Computed values

| formula | system | theory | remark | reverse activation barrier from the separately adsorbed products [eV] |
|---|---|---|---|---|
| ALD surface step CH3OH* + F* → CH3O* + HF* on Ru(0001) with 11.8 nm⁻² of preadsorbed F | 1.02 nm² cell | optB88-vdW//rev-vdW-DF2 | the same calculation in rev-vdW-DF2 missed its lab check on clean surfaces' barriers; an adsorbed state may be short-lived; only an estimate, as no saddle converged | 1.18 |
| the reaction NH3* + I* → NH2* + HI* on Mo(321) precovered with 6.3 I per nm² | 1.11 nm² cell | rev-vdW-DF2 | this method missed its lab check on clean surfaces' barriers; an adsorbed state may be short-lived | 0.78 |
| decomposition of surface-bound CH3OH to surface-bound CH2OH and H on Ir(211) with 9.1 coadsorbed CO per nm² | 1.09 nm² cell | RPBE//rev-vdW-DF2 | the layer rearranges into a higher form than its reference, and a lower one may exist | 0.55 |